DFT results

Calculations on Mo2SnC (space group P-6m2) with PBEsol yield a lowest Γ-point phonon frequency excluding acoustic modes (imaginary reported as negative) of 101.6 1/cm and an average distance an electron travels between collisions at 300 K of 1.840 nm.